Calculated properties

- reaction HfBr4* + Si* → HfBr3* + SiBr* on Si-terminated HfSi(210) (axes b < c < a): rev-vdW-DF2 Hf-Br distance in the transition state (breaking bond) 3.77 Å, Br-Si distance in the transition state (forming bond) 2.33 Å, magnitude of the transition state's imaginary frequency (rigid slab) 37 cm-1, net Bader charge on the adsorbate in the transition state -0.75 e, zero-point correction to the forward barrier 0.00 eV